orthorhombic InSb3 (space group Amm2, orthorhombic), 121Sb Mössbauer effect / r²SCAN+rVV10 / mean IS (vs. InSb) -1.90 mm/s
triclinic Li2Sb4S7 (space group P-1, triclinic), 121Sb Mössbauer effect / r²SCAN+rVV10 / mean IS (vs. InSb) -5.67 mm/s
LaRhPdSb2 (space group P4/nmm), 121Sb Mössbauer spectrum / r2SCAN / mean IS (vs. InSb) 1.59 mm/s
Na2YbCdSb2 (space group Pmc21), 121Sb Mössbauer spectrum / r²SCAN+rVV10 / mean IS (vs. InSb) 1.06 mm/s
triclinic RaSb2Cl12 (space group P1, triclinic), 121Sb Mössbauer effect / r²SCAN+rVV10 / mean IS (vs. InSb) 4.55 mm/s
tetragonal NiLa2Sb4 (space group P-4m2, tetragonal), 121Sb Mössbauer effect / r²SCAN+rVV10 / mean IS (vs. InSb) -0.09 mm/s
rhombohedral Ni3VSb2P6O24 (space group R3, rhombohedral), 121Sb Mössbauer effect / r2SCAN / mean IS (vs. InSb) -6.71 mm/s
Ca2MnSbO6 (space group P-1), 121Sb Mössbauer spectrum / r2SCAN / mean IS (vs. InSb) 7.93 mm/s
monoclinic antimony trisulfide (space group P21/c, monoclinic), 121Sb Mössbauer effect / r²SCAN+rVV10 / mean IS (vs. InSb) -4.63 mm/s
monoclinic BiIr2Hf2Sb (space group Pm, monoclinic), 121Sb Mössbauer effect / r2SCAN / mean IS (vs. InSb) 2.81 mm/s
tetragonal Cd2PuLaSb2O2 (space group P4mm, tetragonal), 121Sb Mössbauer effect / r2SCAN / mean IS (vs. InSb) 0.23 mm/s
CeFeSb2 (space group C2/m), 121Sb Mössbauer spectrum / r2SCAN / mean IS (vs. InSb) 0.38 mm/s
monoclinic KSb (space group P21/c, monoclinic), 121Sb Mössbauer effect / r²SCAN+rVV10 / mean IS (vs. InSb) -0.38 mm/s
Bi4Sb3Te (space group Pm), 121Sb Mössbauer spectrum / r²SCAN+rVV10 / mean IS (vs. InSb) -1.81 mm/s
rhombohedral Sb4S3 (space group R-3m, rhombohedral), 121Sb Mössbauer effect / r²SCAN+rVV10 / mean IS (vs. InSb) -5.30 mm/s
Pd2Sb (space group Cmc21), 121Sb Mössbauer spectrum / r2SCAN / mean IS (vs. InSb) 1.02 mm/s
monoclinic Cu2Ba3Sb4 (space group C2/m, monoclinic), 121Sb Mössbauer effect / r²SCAN+rVV10 / mean IS (vs. InSb) 0.48 mm/s
monoclinic Ge5SbTe7 (space group Cm, monoclinic), 121Sb Mössbauer effect / r²SCAN+rVV10 / mean IS (vs. InSb) -5.26 mm/s
monoclinic RhCoHf2Sb2 (space group Pm, monoclinic), 121Sb Mössbauer effect / r2SCAN / mean IS (vs. InSb) 2.91 mm/s
tetragonal AuTi10Sb5 (space group I422, tetragonal), 121Sb Mössbauer effect / r2SCAN / mean IS (vs. InSb) 2.33 mm/s
orthorhombic MgSc4Sb5 (space group Immm, orthorhombic), 121Sb Mössbauer effect / r²SCAN+rVV10 / mean IS (vs. InSb) 1.02 mm/s
monoclinic La6GeSb5 (space group C2/m, monoclinic), 121Sb Mössbauer effect / r²SCAN+rVV10 / mean IS (vs. InSb) 0.89 mm/s
orthorhombic CdPuNa2Sb2 (space group Pmc21, orthorhombic), 121Sb Mössbauer effect / r²SCAN+rVV10 / mean IS (vs. InSb) 0.94 mm/s
monoclinic Bi3La8Sb3 (space group C2, monoclinic), 121Sb Mössbauer effect / r²SCAN+rVV10 / mean IS (vs. InSb) 1.27 mm/s
monoclinic La4Sb3S (space group P2/c, monoclinic), 121Sb Mössbauer effect / r²SCAN+rVV10 / mean IS (vs. InSb) 1.08 mm/s
BaMg2Sb2 (space group Pnma), 121Sb Mössbauer spectrum / r²SCAN+rVV10 / mean IS (vs. InSb) 1.51 mm/s
tetragonal CuYbSb2 (space group P4/nmm, tetragonal), 121Sb Mössbauer effect / r2SCAN / mean IS (vs. InSb) -0.22 mm/s
BaCaSnSb2 (space group Cmc21), 121Sb Mössbauer spectrum / r²SCAN+rVV10 / mean IS (vs. InSb) 0.41 mm/s
tetragonal Pt4PdCa2Sb3 (space group P-4m2, tetragonal), 121Sb Mössbauer effect / r2SCAN / mean IS (vs. InSb) 1.87 mm/s
BiSb7Te12 (space group C2/m), 121Sb Mössbauer spectrum / r²SCAN+rVV10 / mean IS (vs. InSb) -6.13 mm/s
orthorhombic Bi2LaSb2 (space group Cmcm, orthorhombic), 121Sb Mössbauer effect / r²SCAN+rVV10 / mean IS (vs. InSb) -0.72 mm/s
TaSbO5 (space group P21/m), 121Sb Mössbauer spectrum / r2SCAN / mean IS (vs. InSb) 7.58 mm/s